Calculated properties

[r2SCAN+rVV10] a free-standing (001) film of 7 cation layers cut from polar orthorhombic (Pca21) HfO2, polar axis c, bare, faces named by its polarization as cut (remark: not checked against measurements; the film left that phase as it relaxed, and what it became depends on the search): average bond length of 4-fold coordinated O at the negative polar surface = 2.23 Å